r²SCAN predicts that BaMgAu₂Sn in I4̄m2 has a λ_dip (reflectance) of 470 nm and a reflectance at the dip minimum of 50 %.
r²SCAN+rVV10 gives C8H8K2O8Zn in C2/c a volume of 11.0 Å³/atom.
r²SCAN gives Au5InGa in P4/mmm an electric field gradient V_zz at Ga of 3.51 ×10²¹ V/m², a Ga-site field-gradient asymmetry parameter of 0.00, a magnitude of the Ga quadrupole coupling constant of 14.5 MHz and a highest Ga NQR frequency of 7.26 MHz.
r²SCAN predicts that ScCoAl₄ in Cmcm has a volume of 15.9 Å³/atom.
r²SCAN + SOC predicts that KTlAg₂Cl₆ in R3 has a spin-splitting energy ΔE (VB) of 5 meV and a SOC-induced conduction-band spin splitting of 0.00 meV.
r²SCAN + SOC gives BaZrSi₂O₇ in P2₁/c a spin-splitting energy ΔE (VB) of 0.00 meV, a spin-splitting coefficient α_VB of 0.00 eV Å, a SOC-induced conduction-band spin splitting of 0.00 meV and a spin-splitting parameter α of the conduction band of 0.00 eV Å.
r²SCAN gives TaRh in P4/mmm a 5d orbital population per Ta atom (occupied states) of 3.9, a centroid of the occupied Ta 5d PDOS (E_F = 0) of -2.65 eV, a 4d orbital population per Rh atom (occupied states) of 8.2 and a centroid of the occupied Rh 4d PDOS (E_F = 0) of -3.16 eV.
r²SCAN predicts that Rb₂K₂RuO₄ in C2/m has an electron effective mass m* of 33.00 m_e.